Formula & Space group & System & Theory & Remark & Result \\
\hline
zinc blende AlN co-doped with 16.7% Ca and 8.33% Ta on the cation sites & - & zero external stress, random alloy modelled by one Al₃₆Ca₈Ta₄N₄₈ SQS & r2SCAN+rVV10 & - & effective coordination number of N 3.5; mean bond length of N 1.917 Å \\
Cl-substituted Si(100)-(2×1):OH,H (1.7 Cl/nm² replacing OH, originally one OH and one H per dimer with every OH on the same side of the row) & - & recoil ejection of Cl from the surface, outward normal impulse on the chlorine atom, bound to 1 surface silicon atom and recessed 0.10 Å from the highest atom, 1.18 nm² simulation cell at 0 K & r2SCAN molecular dynamics & this method missed its lab check on differences between elements' cohesive energies; from the kinematics of one elastic head-on hit from behind, so not a sputtering threshold & minimum He ion energy to give the threshold recoil 13.4 eV; minimum Ne ion energy to give the threshold recoil 5.28 eV; minimum Ar ion energy to give the threshold recoil 4.90 eV; minimum Kr ion energy to give the threshold recoil 5.85 eV; minimum Xe ion energy to give the threshold recoil 7.30 eV; minimum electron energy to give the threshold recoil 73.6 keV \\
magnesium monoxide (MgO) & Fm3̄m & C_O defect, charge -1, spin 1/2, about D3d symmetry, nucleus: Mg with 5 O at 2.10 to 2.17 Å and 1 C at 2.11 Å, 2.11 Å from the atom with the most spin, mean of 6 alike & DD-PBE0 on HSE06 geometries & - & quadrupole coupling eQVzz/h of ²⁵Mg -11.2 MHz; net spin on the atom (in its Voronoi cell) 0.029 electrons \\
gas-phase reaction Rh(hfac)(C2H4)2 + H2 → RhH(C2H4)2 + Hhfac & - & hfac: hexafluoroacetylacetonato & transition-state theory on ωB97M(2)//PBE0-D3(BJ) & not checked against measurements; the saddle lies below the separated products; oxidative addition wasn't searched & log10 of the rate per molecule in s⁻¹ under 100 Pa of the co-reactant (200 °C) -8.5; log10 of the rate per molecule in s⁻¹ under 100 Pa of the co-reactant (300 °C) -6.2; log10 of the rate per molecule in s⁻¹ under 100 Pa of the co-reactant (400 °C) -4.6 \\
gaseous (SiMeCl2)2 & - & name: 1,1,2,2-tetrachloro-1,2-dimethyldisilane & ωB97M-V//ωB97X-D3(BJ) & - & Si 3p share of the extra electron's orbital in the relaxed anion 42 %; Cl 3p share of the extra electron's orbital in the relaxed anion 24 %; Si 3s share of the extra electron's orbital in the relaxed anion 22 %; share of the extra electron's orbital in the relaxed anion that lies outside the free atoms' occupied shells 8 %; root-mean-square radius of the extra electron's orbital in the relaxed anion 2.3 Å \\
amorphous HfO2 with 6.7 OH per nm² & - & reaction C6H6N* + H* → aniline at a full inhibitor layer of aniline (bound by aniline + OH* → C6H6N* + H2O; 4.2 per nm²), 1.19 nm² cell & transition-state theory on rev-vdW-DF2//r2SCAN+rVV10 & r2SCAN+rVV10 missed its lab check on layers' densities and losses; a higher saddle may lie on the way; an unconfirmed saddle; one patch of a glass that a learned potential made; with estimated vibrations & Arrhenius activation energy of the forward reaction (250 °C) 0.67 eV; log10 of the rate constant of the forward reaction in s⁻¹ (250 °C) 7.0; log10 of the reverse rate constant in s⁻¹ (250 °C) 2.7 \\
amorphous InGaZnO4 & - & O atom (neighbours Ga at 1.91 Å (which has 4 O), Zn at 1.93 Å (4 O), Zn at 2.13 Å (4 O), In at 2.18 Å (3 O); 2.52 Å from the defect) at an O vacancy (charge 0; the missing O was bonded to 3 In and 1 Zn; nearest metals In at 1.3 Å, In at 2.1 Å, Zn at 2.2 Å, In at 2.9 Å and Ga at 3.0 Å), 1 eV broadening, energy scale calibrated to ZnO's measured peak & LAK with a full core hole on r2SCAN geometries & such values missed their lab check; a learned potential made the glass & onset of the O K-edge absorption (where the cross-section reaches 0.25 Mb) 531.80 eV; centroid of the O K-edge absorption (over 528 to 548 eV) 538.41 eV; peak energy of the O K-edge absorption (1st of 2 peaks) 535.7 eV; peak energy of the O K-edge absorption (2nd of 2 peaks) 537.4 eV \\
β-Si3N4 & P63/m & interstitial Li, charge +1, no free-carrier scattering, 1e20 defects/cm³, averaged over directions & HSE06 (partly with r2SCAN force constants) + T-matrix and Boltzmann transport & the same calculation in r2SCAN missed its lab check on dopants that give free carriers; the defect's scattering is probably a little low; this method makes the pure crystal's conductivity far too high; rough, as an atom is too loosely held to be harmonic & lattice thermal conductivity at 300 K (with only the defect's force-constant change, as if it had no mass) 175 W/(m K) \\